DFT-HSE06 predicts that Li4CuNBrCl (space group Imm2) (+0.5% biaxial strain in the (010) plane) has a theoretical direct band gap of 2.460 eV.
DFT-HSE06 gives cubic Al8P7As (space group F-43m, no. 216) a theoretical direct band gap of 2.124 eV.
PBE0 gives cubic Cs2KLaF6 (space group Fm-3m, no. 225) a theoretical direct band gap of 8.815 eV.
r2SCAN0 gives orthorhombic calcium stannate (space group Cmcm, no. 63) (uniaxially strained by +1% along [100]) a theoretical direct band gap of 5.386 eV.